Q: What does SevenNet-l3i5 (machine-learned potential) give for monoclinic KAgO$_2$ (C2/c, No. 15) (remark: without LO-TO splitting)?
A: The maximum zone-center phonon frequency (no LO-TO splitting) is 578 1/cm.

Q: What does PET-OMat-S+D3(BJ) (machine-learned potential) give for tetragonal Li$_2$AcBS$_4$ (I-42m, No. 121)?
A: The G$_{VRH}$ is 34.06 GPa, the VRH Young's modulus is 88.15 GPa, the second-order elastic constant C$_{11}$ is 124.0 GPa, the second-order elastic constant C$_{12}$ is 49.58 GPa, the second-order elastic constant C$_{13}$ is 50.09 GPa and the second-order elastic constant C$_{33}$ is 98.52 GPa.

Q: What does DFT (PBEsol) give for monoclinic BeCu$_2$BrCl$_3$ (Cm, No. 8) (biaxial ε$_∥$ = -0.8%, (010) plane) (remark: without LO-TO splitting)?
A: The maximum zone-center phonon frequency (no LO-TO splitting) is 543 1/cm.

Task: estimate the r2SCAN meta-GGA result for WNbRuCu (P2/m).
Answer: formation energy from the elements 0.1 eV per atom

Q: What does r2SCAN meta-GGA give for tetragonal CrFe$_2$ZnN (P4/mmm, No. 123)?
A: The electronic density of states near the Fermi level (within about 0.2 eV) is 0.747 states/eV per atom, the spin polarisation of the electronic states near the Fermi level is -45.05 % and the maximum local spin moment is 2.241 Bohr magnetons.

Q: What does MACE-MPA-0 (machine-learned potential) give for Sc2TiZn6 (P6/mmm)?
A: The bulk elastic modulus is 82 GPa.

Q: What does MACE-MPA-0 (machine-learned potential) give for Li2GaBTe4 (I-4)?
A: The bulk elastic modulus is 29 GPa.

Q: What does r2SCAN meta-GGA give for rhombohedral Ta$_2$VCo$_3$ (R-3m, No. 166)?
A: The formation energy from the elements is -0.2 eV per atom.

Q: What does HSE06 hybrid DFT give for LuSc2InGaN5 (Imm2) (remark: doubtful: the cell and its end members may not have kept one structure)?
A: The mixing enthalpy with respect to Imm2 Sc$_3$InGaN$_5$ and Imm2 Lu$_3$InGaN$_5$ is 19.44 meV/atom.

Task: estimate the DFT (PBEsol) result for monoclinic CsO$_2$Cl (C2/c, No. 15).
Answer: static relative permittivity 5

Task: estimate the PET-MAD-S 1.6 (machine-learned potential) result for tetragonal ordered NaBr$_{0.2}$I$_{0.8}$ (I4/mmm, No. 139).
Answer: softest optical mode frequency at q = 0 (negative if unstable) 30.39 1/cm

Q: What does r2SCAN+D3(BJ) give for Sb4O4SeS (Pm) (remark: doubtful: the cell and its end members may not have kept one structure)?
A: The mixing enthalpy with respect to P21/m Sb$_2$O$_2$S and P21/m Sb$_2$O$_2$Se is 0.809 meV/atom.

Q: What does r2SCAN meta-GGA give for tetragonal Cu$_2$HgPbS$_4$ (I-42m, No. 121) (biaxial ε$_∥$ = +1%, (001) plane)?
A: The mean atomic volume is 22 Å^3/atom.

Q: What does DFT (PBEsol) give for rhombohedral La$_2$Ni$_3$Ge (R-3m, No. 166)?
A: The second-order elastic constant C$_{33}$ is 160.5 GPa, the second-order elastic constant C$_{44}$ is 11.53 GPa, the isotropic Poisson ratio (VRH) is 0.395, the longitudinal sound velocity v$_l$ (polycrystalline) is 4.100 km s⁻¹, the transverse sound velocity v$_t$ of the polycrystalline aggregate is 1.706 km s⁻¹ and the θ$_D$ from elastic constants is 224.1 K.

Task: estimate the DFT (PBEsol) result for K2TiTeO6 (Fm-3m).
Answer: electron band mass 0.43 m_e

Task: estimate the DFT (PBEsol) result for orthorhombic LaSi$_5$ (Immm, No. 71).
Answer: electronic density of states near the Fermi level (within about 0.4 eV) 0.462 states/eV per atom, G$_{VRH}$ 48.55 GPa, VRH Young's modulus 123.5 GPa, highest Γ-point phonon frequency of the simulation cell 388.8 1/cm, isotropic Poisson ratio (VRH) 0.271 and longitudinal sound velocity v$_l$ (polycrystalline) 6.003 km s⁻¹

Q: What does DFT-LDA give for ScPt2Pb (Fm-3m)?
A: The electronic density of states near the Fermi level (within about 0.2 eV) is 0.510 states/eV per atom, the average Fermi velocity is 6.819 10⁵ m/s, the second-order elastic constant C$_{11}$ is 140.6 GPa, the second-order elastic constant C$_{12}$ is 153.3 GPa and the second-order elastic constant C$_{44}$ is 43.06 GPa.

Q: What does r2SCAN meta-GGA give for Ti3AsN2 (P63/mmc) (on the lattice of Ti3AuN2)?
A: The mean NN distance is 2.224 angstrom and the average As-site bond length (12 nearest neighbors) is 2.885 angstrom.

Task: estimate the HSE06 hybrid DFT result for Li2TlGaTe4 (I-4) (+2% uniaxial strain along [001], other dimensions held).
Answer: calculated E$_g$ 1.7 eV

Q: What does DFT (PBEsol) give for fluorite-type CoSi$_2$ (Fm-3m, No. 225) (applied [110]–[001] shear of +4.5%)?
A: The calculated E$_g$ is 0.0 eV.

Task: estimate the HSE06 hybrid DFT result for SnHfSi2O8 (Cmmm).
Answer: calculated E$_g$ 4.8 eV

Q: What does PET-OMAD-S (machine-learned potential) give for NaHSe (R3m)?
A: The mean atomic volume is 19 Å^3/atom.

Task: estimate the r2SCAN meta-GGA result for orthorhombic ordered Hf$_{0.5}$Zr$_{0.5}$BiS (Imm2, No. 44).
Answer: crystal density 8.789 g/cm³, mean NN distance 2.661 angstrom, unit cell dimension a 3.751 angstrom, unit-cell edge length b 5.828 angstrom, c 12.99 angstrom and average Bi-site bond length (6 nearest neighbors) 3.034 angstrom

Q: What does DFT-LDA give for monoclinic ordered In$_{0.5}$Al$_{0.5}$P$_{0.25}$Sb$_{0.25}$As$_{0.5}$ (Pm, No. 6) (remark: doubtful: it includes the strain energy of another functional's geometry)?
A: The mixing enthalpy with respect to Pmm2 In$_2$Al$_2$PAs$_3$ and Pmm2 In$_2$Al$_2$PSb$_3$ is 16.09 meV/atom.

Task: estimate the DFT-LDA result for cubic KNa$_2$Sb (Fm-3m, No. 225) (biaxial ε$_∥$ = -1.6%, (001) plane).
Answer: strain energy 2.009 meV/atom and avg. in-plane stress (+ = tension) -0.687 GPa

Task: estimate the r2SCAN meta-GGA result for NaH2I (Pmmn).
Answer: electron band mass 0.41 m_e

Task: estimate the DFT (PBEsol) result for orthorhombic ordered Cd$_{0.25}$Zn$_{0.75}$Se$_{0.25}$S$_{0.75}$ (Amm2, No. 38).
Answer: transverse sound velocity v$_t$ of the polycrystalline aggregate 2.389 km s⁻¹ and θ$_D$ from elastic constants 287.7 K

Task: estimate the DFT (PBEsol) result for NaCaLaF6 (P3).
Answer: static relative permittivity 10

Q: What does r2SCANh give for monoclinic HgPbZn$_3$S$_3$Te$_2$ (Cm, No. 8) (keeping the CdHgZn$_3$S$_3$Te$_2$ lattice)?
A: The calculated direct gap E$_g$,dir is 1.732 eV.

Task: estimate the r2SCAN meta-GGA result for Ba2NbO4 (I4/mmm).
Answer: formation energy from the elements -3.0 eV per atom

Q: What does HISS give for orthorhombic Sc$_4$As$_3$S (Cmmm, No. 65) (biaxial ε$_∥$ = +2%, (001) plane)?
A: The mean atomic volume is 20 Å^3/atom.

Q: What does r2SCAN meta-GGA give for hexagonal VRuSi (P6$_3$/mmc, No. 194)?
A: The electronic density of states near the Fermi level (within about 0.2 eV) is 0.620 states/eV per atom.